Computed values

Calculations on the band of the Si-O stretch of OH bonded to Si (the lower in wavenumber of 2 such; one mode per cell) at the reacting site before the step O-Mo(NMe2)3* → O-MoH(NMe2)2* + MeN=CH2 (earlier: Mo(NMe2)4 binds at O-H and loses NMe2 as HNMe2) on α-cristobalite SiO2(101) with a single-silanol density of 4.9 nm⁻² (1.6 nm² supercell) with r2SCAN+rVV10 (remark: not checked against measurements) yield an infrared band strength per cell for out-of-plane polarisation of 21 km/mol.